DFT results

formula; symmetry; case; method; remark; result
trigonal MoSi₄C₅; P3m1, no. 156; -; WC; -; density of states within about 0.4 eV of the Fermi energy 0.232 states/eV per atom
cubic ordered CdSe₀.₇₅S₀.₂₅; Pm-3m, no. 221; -; PBEsol; -; density of states within about 0.4 eV of the Fermi energy 0.136 states/eV per atom
hexagonal YSi₂; P6/mmm, no. 191; Ge_Si center, 6.25% Ge; PBEsol; -; density of states within about 0.4 eV of the Fermi energy 0.510 states/eV per atom
monoclinic ordered In₀.₈Ga₀.₂Sb; Cm, no. 8; -; r2SCAN; -; density of states within about 0.4 eV of the Fermi energy 0.023 states/eV per atom
trigonal VSe₂; P-3m1, no. 164; -; LDA; -; "density of states within about 0.4 eV of the Fermi energy 0.687 states/eV per atom; highest spin moment of any atom 0.000 μB"
rhombohedral Ti₃AlC; R-3m, no. 166; N_C center, 1 in 7; r2SCAN+D3(BJ)-ATM; -; density of states within about 0.4 eV of the Fermi energy 0.659 states/eV per atom
covellite CuS; P63/mmc; As substituting for S (4-fold site), 5.56% As; r2SCAN; -; density of states within about 0.4 eV of the Fermi energy 0.313 states/eV per atom
trigonal Ge₇C; P3m1, no. 156; neutral V_C center, 32-atom cell; PBEsol; -; density of states within about 0.4 eV of the Fermi energy 0.199 states/eV per atom
tetragonal WGeSi; P4/mmm, no. 123; Al_Ge center, 1 in 8; PBEsol; -; density of states within about 0.4 eV of the Fermi energy 0.211 states/eV per atom
orthorhombic Hf₂TiWSi₈; C222, no. 21; -; SCAN; -; density of states within about 0.4 eV of the Fermi energy 0.294 states/eV per atom
hexagonal KCo₂In₉; P6/mmm, no. 191; Ni_Co center, 1 in 4; PBEsol; doubtful; density of states within about 0.4 eV of the Fermi energy 0.315 states/eV per atom
hexagonal NbMo₃Se₈; P-6m2, no. 187; -; PBE+D3(BJ); -; density of states within about 0.4 eV of the Fermi energy 0.222 states/eV per atom